Task: estimate the LAK ΔSCF on r²SCAN geometries result for a Ga atom (with a share of the trapped electrons; neighbours O at 1.89, 1.89 and 1.98 Å; nearest metal Zn at 2.38 Å; 2.68 Å from the defect) at interstitial H (charge -1; as a hydroxyl; nearest metals Ga at 2.3 Å, Zn at 2.4 Å, Ga at 2.7 Å, Ga at 2.8 Å and Zn at 2.9 Å) in gallium zinc oxide (amorphous, 1 Ga per 2 Zn) (remark: not checked against measurements; a learned potential made the glass; metals trap two of the electrons, and in HSE06 such forms are almost never as stable as charge +1; without the cell's charged background, about 0.2 eV higher per unit of positive charge).
Answer: core-level Ga 2p binding-energy shift (relative to its element's mean in the defect-free film) -0.96 eV

Task: estimate the PBEsol at r²SCAN's lattice result for Mg on Al's site next to N on O's site in rhombohedral LaAlO3 (R-3c) (charge +3, C1 symmetry) (remark: the defect has a further local mode, which wasn't calculated).
Answer: mean distance from N to 2 O neighbours (for the defect's N) 1.358 Å

Q: What does DFT-PBEsol give for metallic rhodium (Fm-3m, no. 225) (in tension along [111], other stresses relaxed) (remark: not checked against measurements; in r2SCAN an instability sets in before the peak)?
A: The engineering tensile strain at the peak stress is 20 %.

Q: What does HISS + one-dimensional multiphonon theory with HSE06 coupling give for an iridium atom occupying a gallium lattice site in indium gallium zinc oxide (P2/m, no. 10) (with its cations ordered, net spin 1 μB at charge +1 and 2 μB at charge 0) (remark: such values missed their lab check badly, and real capture can be far faster)?
A: The direct multiphonon capture cross-section at 300 K (electron capture at charge +1) is 7.8e-14 cm².

Task: estimate the DFT-PBEsol result for Cu3Sn (P63/mmc) (remark: not checked against measurements).
Answer: ballistic conductance per area (across the (0001) plane) 0.728 ×10¹⁵ S/m², ballistic conductance per area (across the (10-10) plane) 0.750 ×10¹⁵ S/m², ballistic conductance per area (across the (11-20) plane) 0.770 ×10¹⁵ S/m², ballistic conductance per area (across the (10-11) plane) 0.779 ×10¹⁵ S/m² and ballistic conductance per area (mean over all planes) 0.768 ×10¹⁵ S/m²

Task: estimate the r²SCAN on r²SCAN+rVV10 geometries result for a surface Si atom (bonded to H and 2 Si, and to Si of the adsorbate; 0.6 Å above the adsorbate-free surface's top heavy atom) beside reacted SiCl2 (inserted into a surface Si-Si bond) on Si(100)-(2×1) with two H atoms per dimer, one at each end (coverage 0.85 per nm²) (remark: other products may be lower).
Answer: Bader charge of Si (ground state) 0.95 e and Bader charge of Si (with the core hole, counting its charge) -0.77 e

Task: estimate the scalar-relativistic r²SCAN result for a neutral Y atom interacting with a neutral Sn atom in vacuum (lowest electronic state found, spin-unrestricted).
Answer: expectation value of S² (0.7 Å apart) 3.76, expectation value of S² (0.8 Å apart) 0.75, expectation value of S² (0.9 Å apart) 0.75, expectation value of S² (1 Å apart) 0.75, expectation value of S² (1.1 Å apart) 0.75 and expectation value of S² (1.2 Å apart) 0.75

Task: estimate the HSE06-D3(BJ)//r²SCAN+rVV10 with a CCSD(T) cluster correction result for the etch step (*N)2(*NH)SiCl + HF(g) → (*N)2(*NH)SiF + HCl(g) (HF replacing Cl) on β-Si3N4(0001) surface with 6.0 NH2 groups and 6.0 NH groups per nm² (1.50 nm² cell) (remark: r2SCAN+rVV10 missed its lab check on barriers).
Answer: activation barrier (from the adsorbed state) 1.74 eV, transition-state energy (relative to the separated reactants) 1.32 eV and reverse barrier (from the adsorbed products) 2.21 eV

Q: What does optB88-vdW//r²SCAN+rVV10 give for the reaction MoCl5 → MoCl4* + Cl* at a full inhibitor layer of 1-hexyne (bound by BuCCH → C6H9* + ½ H2; 5.6 per nm²) on bare TiN(100) (1.78 nm² cell) (remark: not checked against measurements; the inhibitors move aside, over an unknown barrier; the top may be a constrained point on the way into the layer)?
A: The transition-state energy (relative to the separated reactants) is -0.10 eV and the shift of the transition-state energy by the inhibitor (inhibited less uninhibited surface, each at its best site) is 4.96 eV.

Q: What does rev-vdW-DF2//r²SCAN+rVV10 give for the reaction ZnEt2 → ZnEt* + Et* (dissociative adsorption) on uncovered Ru(0001) surface (1.01 nm² cell) (remark: not checked against measurements)?
A: The reaction energy (from the separated reactants to the product) is -2.22 eV and the reaction energy (from the separated reactants to the product, at the best site found) is -2.37 eV.

Q: What does r²SCAN+rVV10 give for the band of the Si-O stretch of OH bonded to Si (mixed with the motion of the slab's own bonds; the lower in wavenumber of 2 such; one mode per cell) at the reacting site before the step O-H* + Si(nPr)Cl3 → O-Si(nPr)Cl2* + HCl on amorphous SiO2 with 4.1 OH per nm² (1.5 nm² cell) (remark: one small patch, and a learned potential made the glass; less sure, as it couples to atoms that were held)?
A: The share of the named motion in the band is 60 %.

Q: What does r²SCAN with semicore states give for an O atom (bonded to 2 In and 1 Zn at 1.92 to 2.10 Å) in amorphous In-Ga-Zn oxide (In:Ga:Zn = 1:2:1) (defect-free, quenched sample 4) (remark: such values missed their lab check; a learned potential made the glass)?
A: The quadrupole coupling C_Q of ¹⁷O is 5.57 MHz.

Task: estimate the B2GP-PLYP-D3(BJ)//ωB97X-D3(BJ) result for the gas-phase dissociative ionization e⁻ + Ru(CO)3(tBu-dad) → Ru(CO)2(tBu-dad) + CO⁺ + 2 e⁻ (tBu-dad: 1,4-di-tert-butyl-1,4-diazabutadiene) (remark: not checked against measurements; spin-contaminated; a ground state's spin is unsure).
Answer: thermochemical threshold energy at 0 K 15.58 eV

Task: estimate the DFT-r2SCAN result for orthorhombic Pca2_1 ZrO2 with Al and Sc on 6.25% and 6.25% of the cation sites and compensating V_O on 3.12% of the O sites (stress-free, one quasi-random Zr28Al2Sc2O62 cell, single domain, axis 1 the long one and 3 along the polarization as counted from fluorite) (remark: not checked against measurements; the polar phase is strongly distorted; a more distorted form of the stress-free polar phase is lower).
Answer: elastic constant C44 68 GPa, elastic constant C55 45 GPa and elastic constant C66 85 GPa

Q: What does ωB97M-V//PBE0-D3(BJ) give for the gas-phase reaction ZrCl3(NHEt) → ZrCl3(NH2) + C2H4 (remark: not checked against measurements)?
A: The reaction enthalpy at 298 K is 74.3 kJ/mol, the Gibbs energy of reaction at 298 K and 1 bar is 24 kJ/mol, the Gibbs energy of reaction at 500 K and 1 bar is -12 kJ/mol and the Gibbs energy of reaction at 700 K and 1 bar is -49 kJ/mol.

Q: What does DFT-r2SCAN give for an O atom (bonded to 3 In and 1 Ga; 3.94 Å from the defect) at interstitial H (charge +1; as a hydroxyl; nearest metals Ga at 2.5 Å, Zn at 2.5 Å, Zn at 2.6 Å, Zn at 2.7 Å and In at 2.8 Å) in amorphous oxide with a metal composition of In:Ga:Zn = 1:1:4 (remark: such values missed their lab check; a learned potential made the glass)?
A: The quadrupole coupling C_Q of ¹⁷O is 2.11 MHz and the field-gradient asymmetry η is 0.64.